Computed values

compound  space group  system  theory  remark  result
amorphous Nb2O5 with one added Co atom  -  defect charge +2, energetically preferred site of each cell, arithmetic mean over cells  r2SCAN  this method missed its lab check; a learned potential made the glass  nearest-neighbor distance of Co 1.97 angstrom
Si  Fd-3m  Co on Si's site at the Lomer edge dislocation, Burgers vector 1/2⟨110⟩, line along ⟨110⟩, glide plane (001), core structure: 5/7 ring, one defect per 15.4 Å of line  r2SCAN  the crystal between the cell's cores is strongly sheared  shortest interatomic distance from Co in the bulk crystal (charge state -1) 2.25 angstrom; q_Löwdin(Co), bulk, defect charge -1 0.56 e; Hirshfeld magnetic moment of Co in the bulk in charge state -1 1.35 Bohr magnetons
amorphous La2O3 with one added Co atom  -  defect charge +1, energetically preferred site of each cell, arithmetic mean over cells  r2SCAN  this method missed its lab check; a learned potential made the glass  nearest-neighbor distance of Co 1.77 angstrom
single Co impurity atom in glassy SiO2 with 1 OH group to 6 Si  -  defect charge +3, energetically preferred site of each cell, arithmetic mean over cells  r2SCAN  this method missed its lab check; the glass is a bond-switching model; charge or spin leaves the guest in some cells  nearest-neighbor distance of Co 1.82 angstrom
interstitial Co atom in amorphous SiOC with 9% C and no H  -  defect charge +2, energetically preferred site of each cell, arithmetic mean over cells  r2SCAN  this method missed its lab check; the glass is a bond-switching model  nearest-neighbor distance of Co 1.94 angstrom